Computed values

| Compound | System | Functional | Remark | Static sublimation energy (no vibrations) [kJ/mol] | Sublimation enthalpy at 298 K (estimated as the static energy minus 2RT) [kJ/mol] |
|---|---|---|---|---|---|
| sublimation 1/2 Al2(C5H8N3)2(Me)4(s) → AlC7H14N3(g) (C5H8N3 has SMILES C1CN2CC[N-]C2=N1) | molecular crystal in P-1 with Z = 2 in the primitive cell, ordered approximant of a disordered structure | rev-vdW-DF2 | this method missed its lab check on differences between like compounds; this functional's sublimation energies depend on the pseudopotentials | 206.5 | 201.5 |
| sublimation 1/2 Ga2(dmap)2(Me)4(s) → GaC7H18NO(g) | hypothetical P21/c molecular crystal with the packing of its In counterpart, primitive cell with Z = 4, disorder represented by an ordered model | r2SCAN-D4//rev-vdW-DF2 | the same calculation in rev-vdW-DF2 missed its lab check on differences between like compounds | 103.8 | 98.8 |